Simulation summary

[optB86b-vdW+U] chromium arsenate [I-4, no. 82], at the lattice parameters of AlAsO4: density of states within about 0.2 eV of the Fermi level = 0.684 states/eV per atom, spin polarisation near the Fermi level = 100 %, largest spin moment on one atom = 2.986 μB
[PBE] LuScSi2O7 [C2, no. 5], uniaxial strain ∥ [100]: -0.75%: energy relative to the unstrained cell = 0.520 meV/atom, uniaxial stress, positive in tension = -1.674 GPa
[r²SCAN] Sc2InAl2N5 [I4/mmm, no. 139] (remark: doubtful: it includes the strain energy of another functional's geometry): formation energy = -1.35 eV/atom
[EAM (force field)] hcp silver [P63/mmc, no. 194], biaxially strained by +1.5% in the (0001) plane, cell otherwise fixed: lowest optical phonon at the zone centre (negative if imaginary) = 76.89 cm⁻¹
[PBEsol] HfZr3S8 [P-43m, no. 215]: electron effective mass = 0.36 m_e
[r²SCAN] TaNb3VN5 [R3m, no. 160]: density of states within about 0.2 eV of the Fermi level = 0.538 states/eV per atom
[r²SCAN] InGa2Sb3 [I-4m2, no. 119], -1.2% (100) biaxial strain: volume = 30.4 Å³/atom
[LDA] RbPbIClBr [Pmmm, no. 47]: electron effective mass = 0.12 m_e
[GFN1-xTB (tight binding)] SnSi5C6 [Pm, no. 6], +0.75% (001) biaxial strain: volume = 11.7 Å³/atom
[PBEsol] Nb2TiVSe8 [C2/m, no. 12], biaxially strained by +1.5% in the (001) plane, cell otherwise fixed: density of states within about 0.4 eV of the Fermi level = 0.599 states/eV per atom, spin polarisation near the Fermi level = 30.06 %, largest spin moment on one atom = 1.416 μB, energy relative to the unstrained cell = 3.886 meV/atom, mean in-plane stress, positive in tension = 2.140 GPa
[PBE] Pb2NbZrO6 [P4/mmm, no. 123], +2% (001) biaxial strain: strain normal to the (001) plane = -1.365 %
[PBE] TaSiC2 [P3m1, no. 156], +1% (0001) biaxial strain: lattice constant a = 3.254 Å, lattice constant c = 16.48 Å, density = 7.687 g/cm³, mean distance to the nearest neighbour = 1.973 Å, shortest distance from Ta to its first shell of neighbours = 2.050 Å, longest distance from Ta to its first shell of neighbours = 2.165 Å